Computed values

Ti4CN3 [Amm2, No. 38]
functional: GGA-PBEsol
minimum optical phonon frequency ω_min at the Γ point (imaginary modes negative): 161.3 cm^-1

Rb2CuAgZn2Se4 [C2/m, No. 12], under uniaxial strain of -0.8% in the [100] direction
functional: r²SCAN
minimum optical phonon frequency ω_min at the Γ point (imaginary modes negative): 23.08 cm^-1
average high-frequency dielectric constant: 5.027
long-wavelength refractive index n∞ averaged over polarisation directions: 2.242

KRb4CuO2Se [P4/mmm]
functional: MACE-MPA-0 (machine-learned potential)
minimum optical phonon frequency ω_min at the Γ point (imaginary modes negative): 36.71 cm^-1

In3GaN2As2 [Cm, No. 8], +1% biaxial strain parallel to (010), zero out-of-plane strain
functional: GAM
minimum optical phonon frequency ω_min at the Γ point (imaginary modes negative): 54.71 cm^-1

CdIn2SiO6 [R3, No. 146], using the ZnIn2SiO6 cell parameters
functional: GGA-PBEsol
minimum optical phonon frequency ω_min at the Γ point (imaginary modes negative): 116.8 cm^-1
average high-frequency dielectric constant: 4.497
long-wavelength refractive index n∞ averaged over polarisation directions: 2.121
Δn (ne − no): -0.073

tantalum niobium antimonide TaNbSb2 [Pmm2, No. 25]
functional: GGA-PBEsol
minimum optical phonon frequency ω_min at the Γ point (imaginary modes negative): 51.61 cm^-1

lead hafnium selenide Pb2HfSe4 [I4/mmm, No. 139]
functional: GGA-PBEsol
minimum optical phonon frequency ω_min at the Γ point (imaginary modes negative): -82.51 cm^-1

Sr2CuGa3 [P-6m2]
functional: SevenNet-0 (machine-learned potential)
minimum optical phonon frequency ω_min at the Γ point (imaginary modes negative): 20.21 cm^-1

Sb4Se3 [R-3m, No. 166], at 3 gigapascals
functional: r2SCAN+D3(BJ)
minimum optical phonon frequency ω_min at the Γ point (imaginary modes negative): 37.77 cm^-1

Pt4GaSi [P4/mmm]
functional: GGA-PBEsol
minimum optical phonon frequency ω_min at the Γ point (imaginary modes negative): 94.40 cm^-1
phonon-limited basal-plane resistivity at 300 K: 3.005 uOhm cm
phonon contribution to the c-axis resistivity at 300 K: 2.890 uOhm cm
e-ph coupling constant: 0.098
electron MFP at 300 K: 61.05 nm

PbLaAuSeTe2 [Cmcm, No. 63], using the PbLaAgSeTe2 cell parameters
functional: r²SCAN
minimum optical phonon frequency ω_min at the Γ point (imaginary modes negative): -42.94 cm^-1

Ta2WCo [Fm-3m]
functional: SevenNet-0 (machine-learned potential)
minimum optical phonon frequency ω_min at the Γ point (imaginary modes negative): 17.87 cm^-1

TiAuZnSn [Pmmm]
functional: PET-OMAD-S (machine-learned potential)
minimum optical phonon frequency ω_min at the Γ point (imaginary modes negative): 43.24 cm^-1

In5As2Sb3 [R-3m, No. 166]
functional: r²SCAN
minimum optical phonon frequency ω_min at the Γ point (imaginary modes negative): 38.04 cm^-1

ruthenium diboride (RuB2) [Pmmn, No. 59], +1% biaxial strain parallel to (100), zero out-of-plane strain
functional: r²SCAN
minimum optical phonon frequency ω_min at the Γ point (imaginary modes negative): 136.8 cm^-1

AgAlSO5 [C2/c]
functional: MACE-MPA-0 (machine-learned potential)
minimum optical phonon frequency ω_min at the Γ point (imaginary modes negative): -115.5 cm^-1